First-principles data

| crystal | space group | case | functional | remark | common logarithm of the vacancy content per matrix atom that puts half of the H in H–vacancy complexes at 100 °C | common logarithm of the vacancy content per matrix atom that puts half of the H in H–vacancy complexes at 400 °C | common logarithm of the vacancy content per matrix atom that puts half of the H in H–vacancy complexes at 800 °C |
|---|---|---|---|---|---|---|---|
| Si2Zr | #63 | H trapped at a vacancy of Zr | r2SCAN+rVV10 on rescaled r2SCAN geometries | not checked against measurements; it has a very soft mode at the vacancy, so its vibrations are rough | -7.2 | -4.2 | -2.8 |
| AlTi | #123 | H trapped at a vacancy of Al | PBEsol on rescaled r2SCAN geometries | not checked against measurements; run without spin, though r2SCAN would give the crystal moments | -8.8 | -5.1 | -3.4 |
| AlIr | #221 | H trapped at a vacancy of Al | r2SCAN+rVV10 on rescaled r2SCAN geometries | not checked against measurements; the real crystal is probably full of vacancies, unlike this ideal one | -15.2 | -8.9 | -6.0 |
| NV2 | #162 | H trapped at a vacancy of N, the lowest of the inequivalent N sites | r2SCAN+rVV10 on rescaled r2SCAN geometries | not checked against measurements | -9.0 | -5.2 | -3.4 |
| CW2 | #162 | H trapped at a vacancy of C, the lowest of the inequivalent C sites | r2SCAN+rVV10 on rescaled r2SCAN geometries | not checked against measurements | -6.7 | -3.7 | -2.3 |
| Ti2N | P42/mnm | H trapped at a vacancy of N | PBEsol on rescaled r2SCAN geometries | not checked against measurements | -5.5 | -3.1 | -2.1 |
| Cu | #225 | H trapped at a vacancy | RPBE on rescaled r2SCAN geometries | not checked against measurements | -3.9 | -2.5 | -1.9 |
| CW | #187 | H trapped at a vacancy of W | r²SCAN | not checked against measurements | -13.4 | -7.9 | -5.3 |
| Ni3Si | #221 | H trapped at a vacancy of Si | PBEsol on rescaled r2SCAN geometries | not checked against measurements | -5.8 | -3.9 | -3.0 |
| AlCTi2 | #194 | H trapped at a vacancy of Al | RPBE on rescaled r2SCAN geometries | not checked against measurements | -9.9 | -5.6 | -3.6 |
| CNTi2 | #141 | H trapped at a vacancy of N | r2SCAN+rVV10 on rescaled r2SCAN geometries | not checked against measurements | -31.9 | -17.7 | -11.2 |
| Ni2Si | #62 | H trapped at a vacancy of Ni, the lowest of the inequivalent Ni sites | r2SCAN+rVV10 on rescaled r2SCAN geometries | not checked against measurements; includes the vacancy's move to another kind of site | -5.3 | -3.2 | -2.2 |
| AlCV2 | #194 | H trapped at a vacancy of Al | r2SCAN+rVV10 on rescaled r2SCAN geometries | not checked against measurements | -15.0 | -8.5 | -5.4 |
| Al3Ti | #139 | H trapped at a vacancy of Al, the lowest of the inequivalent Al sites | r²SCAN | not checked against measurements | -8.6 | -5.3 | -3.8 |
| Ni | #225 | H trapped at a vacancy, ferromagnetic | PBEsol on rescaled RPBE geometries | not checked against measurements | -4.5 | -2.9 | -2.2 |
| W | Pm-3n | H trapped at a vacancy, the lowest of the inequivalent W sites | r²SCAN | not checked against measurements | -13.4 | -7.4 | -4.7 |